| Compound | Case | Functional | Remark | Defect transition level above the valence band of Al0.25Ga0.75N for charge 0 → +1, without lattice relaxation after the transition [eV] | Lattice relaxation energy following the vertical 0 → +1 transition [eV] | Mass-weighted atomic displacement on charge capture or emission, ΔQ (+1/0) [amu^½ Å] |
|---|---|---|---|---|---|---|
| interstitial H near the interface of Si3N4 on the polar faces of Al0.25Ga0.75N | 1.7 Å into the amorphous Si3N4 from interface 1, the metal face, (0001), of Al0.25Ga0.75N against Si3N4, bonded to 1 N at charge +1, bonded to 1 Ga at charge -1 | HSE06 hybrid DFT | one site in one model; a metastable level; the defect moves or rebonds away from this site; the H stays a proton, with its electrons on the stack's own atoms; this method missed its lab check; includes rebonding | 1.29 | 2.25 | 6.1 |